DFT results

At the r2SCAN+rVV10 with HSE06 band edges level, Mg$_\text{Tm}$ in orthorhombic CsTmZnSe$_{3}$ (Cmcm, no. 63) (remark: further charges may be stable; 4f levels left out) shows a charge-state transition level (−1/0) referenced to the VBM of 0.64 eV and a charge-state transition level (−1/0) under the CBM of 2.43 eV.

At the r2SCAN+rVV10 with HSE06 band edges level, Sb$_\text{Al}$ in cubic ordered Ga$_{0.25}$Al$_{0.75}$Sb (P-43m, no. 215) shows a zero-phonon energy for electron capture at a centre of charge +2 of 0.65 eV, a reorganisation energy λ for electron capture by a centre of charge +2 of 0.09 eV, a photoluminescence peak energy for radiative recombination of a conduction-band electron with the defect in charge state +2 of 0.56 eV and an emission linewidth at 300 K for electron capture by the +2 charge state of 0.16 eV.

At the r2SCAN+rVV10 with HSE06 band edges level, P on Si's site in GeSiSe3 (C2/m) shows a zero-phonon energy for electron capture at a centre of charge +1 of 0.86 eV, a reorganisation energy λ for electron capture by a centre of charge +1 of 0.57 eV, a ⟨ħω⟩ (e⁻ capture, initial q = +1) of 23 meV, a Huang–Rhys factor (lower bound) for electron capture in the +1 charge state of 24.6 and a classical CC-diagram barrier to nonradiative electron trapping by a defect of charge +1 of 0.03 eV.

According to r2SCAN with HSE06 band edges, C on P's site in BaSi7P10 (P1) (site 1a at 0.35 0.43 0.25) has a zero-phonon energy for electron capture at a centre of charge 0 of 1.00 eV, a reorganisation energy λ for electron capture by a centre of charge 0 of 0.19 eV, a ⟨ħω⟩ (e⁻ capture, initial q = 0) of 43 meV, a Huang–Rhys factor (lower bound) for electron capture in the 0 charge state of 4.6, a classical CC-diagram barrier to nonradiative electron trapping by a defect of charge 0 of 0.82 eV and a photoluminescence peak energy for radiative recombination of a conduction-band electron with the defect in charge state 0 of 0.80 eV.